Calculated properties

| formula | space group | theory | average effective mass of holes [m_0] |
|---|---|---|---|
| InGa2N3 | Cmc2_1 | r2SCAN+rVV10, without spin-orbit coupling, averaged at 300 K, over all directions | 1.50 |